Calculated properties

Formula	Symmetry	System	lab value	Theory	Remark	Result
RbLi2F3	Immm	(100) face, 7.7 Å film	-	DFT-PBEsol	-	calculated energy band gap 5.92 eV
2H-YCuO2	P63/mmc	Ta_Y center, 12.5% Ta	undoped YCuO2 (phase not stated): optical gap 3.5 eV	DFT-HSE06	doubtful: the moment doesn't fit the electron count, so bands are partly filled on this k-mesh	calculated widest band gap in the vicinity of the Fermi level 1.872 eV; calculated E_gap (HOMO-LUMO) 0.000 eV; net spin magnetization integrated over the cell 1.5 Bohr magnetons; largest atomic spin magnetic moment 0.678 Bohr magnetons
TaRh2Zn	I4/mmm	Cu substituting for Rh, 1 in 16	-	DFT-HSE06	-	ΔE_sub 2.14 eV
Cs3MnH5	I4/mcm	Li_i^{0} center, 36-atom cell, from the pure elements	-	DFT-PBEsol	-	ΔE_f 0.18 eV
Al3Sc6In2GaN12	P-1	-	-	PET-OMat-S (machine-learned potential)	-	E_form -1.16 eV per atom
WRu6Al5	Cmmm	(010) face, 6.3 Å film	-	DFT-PBEsol	-	calculated energy band gap 0.00 eV
LaPtGeSi	P21/m	(110) face, 9.0 Å film	-	vdW-DF3-opt2	-	calculated energy band gap 0.00 eV
In4FeRu3Ga4	Imm2	-	-	DFT-PBEsol	-	density 9.342 g/cm^3; mean nearest-neighbour (NN) spacing 2.574 Å; lattice parameter a 4.441 Å; cell length b 9.381 Å; cell length c 9.363 Å; avg. distance from Ru to its 14 NNs 2.930 Å
NbWGe4	C2/m	(110) face, 12.4 Å film	-	SCAN	doubtful: it includes the strain energy of another functional's geometry	surface energy 1.86 J m⁻²
RbKGe2H6	Pm	-	-	DFT-HSE06	-	Debye characteristic temperature from elastic data 200.7 K
V3Mo2Ru	P4/mmm	Co_Ru center, 1 in 4	-	DFT-HSE06	-	DOS near E_F (about ±0.4 eV) 0.464 states/eV per atom; spin polarization near the Fermi level 5.38 %; net spin magnetization integrated over the cell 3.468 Bohr magnetons; largest atomic spin magnetic moment 1.961 Bohr magnetons
Sr2Ir3CuGa4	P-4m2	B_i^{0} center, 30-atom cell	-	DFT-PBEsol	-	DOS near E_F (about ±0.4 eV) 0.471 states/eV per atom
Hf3GeO8	P2	-	-	DFT-r2SCAN	-	E_form -3.35 eV per atom
Ca2Rh4InSb3	C222	Pb_Sb center (4-fold site), 1 in 9	-	r2SCAN+SOC	doubtful: it includes the strain energy of another functional's geometry	ΔE_sub 0.95 eV
TiRu3Al2	P4/mmm	Ti_Al^{0} center, 24-atom cell	-	rMS-RPBEl	-	DOS near E_F (about ±0.4 eV) 0.569 states/eV per atom
BaMnP2S8	P-3	-	-	N12	-	m_h* (harmonic average over directions) 1.188 m_e; largest atomic spin magnetic moment 2.627 Bohr magnetons